Calculated properties

Within r2SCAN+rVV10, Si0.5Ge0.5(100)-(2×1), with one H on each dimer atom, after adsorbing 1.6 O per nm² (1.23 nm² cell) (remark: a rebuilt layer, which a real surface needn't reach; from a provisional projection; one random arrangement of the alloy) is found to have a mean ICOHP for O-Si pairs where the added O binds to 2 Si of -8.32 eV and a mean BO(O–Si) by ICOBI, added O bonded to 2 Si of 0.76.
Within r2SCAN+rVV10, Si₃N₄(101̄0) (β phase, clean starting surface, 1.5 replacements nm⁻², each 2 N by 3 O) (1.32 nm² slab cell) (remark: a rebuilt layer, which a real surface needn't reach; from a provisional projection) is found to have a mean ICOHP for O-Si pairs where the added O binds to 2 Si of -8.38 eV and a mean BO(O–Si) by ICOBI, added O bonded to 2 Si of 0.74.